DFT results

compound  symmetry  case  theory  result
rhombohedral BiAgLi2Cl6  R3  -  PBEsol+D3(BJ)  mean electron mass 0.78 m_e
orthorhombic PtTa  Cmcm  -  LDA  energy of formation -0.57 eV/atom
monoclinic Pd3Pt6ScY2  C2/m  (010) biaxial strain, ε = -0.75%  PBEsol  volume 16.2 Å³/atom
trigonal Ga2Ru3Mn  P-3m1  at the lattice parameters of MnNi3Ga2  r2SCAN+SOC  density of states within about 0.2 eV of the Fermi level 0.497 states/eV per atom; largest spin moment on one atom 2.824 μB; largest orbital moment on one atom, in size 0.013 μB
CdCN2  I-42d  -  PBEsol  elastic constant C33 150.9 GPa; elastic constant C44 13.62 GPa; Poisson's ratio (Hill average) 0.392; longitudinal speed of sound in a polycrystal 4.196 km/s; transverse speed of sound in a polycrystal 1.766 km/s; elastic Debye temperature 233.0 K
tetragonal Zn2Rh3Mo  P4/mmm  -  PBEsol  lowest optical phonon at the zone centre (negative if imaginary) 102.6 cm⁻¹
Al4S4TeSe  Cm  -  rVV10  energy of formation -0.96 eV/atom
orthorhombic TlRb2I3  Immm  (001) biaxial strain, ε = -1.5%  PBEsol  calculated smallest direct gap 3.264 eV